Computed values

Q: What does DFT-HSE06 give for Pb on the Nb site in rocksalt niobium carbide (space group Fm-3m) (1 in 16)?
A: The N(E) within ~0.4 eV of E_F is 0.293 states/eV per atom.

Q: What does DFT-r2SCAN give for In on the Sn site in Ti3Sn (space group Pm-3m) (1 in 8)?
A: The N(E) within ~0.4 eV of E_F is 1.344 states/eV per atom.

Task: estimate the r²SCAN-L result for a neutral C interstitial in Hf2Pt9Pd (space group P4/mmm) (24-atom cell) (remark: doubtful).
Answer: N(E) within ~0.4 eV of E_F 0.540 states/eV per atom

Q: What does DFT-r2SCAN give for Mo2CoIr2Si4 (space group Imm2)?
A: The N(E) within ~0.4 eV of E_F is 0.496 states/eV per atom and the energy relative to the composition-weighted average of Mo2Co3Si4 and Mo2Ir3Si4 in their Imm2 forms is 24.24 meV per atom.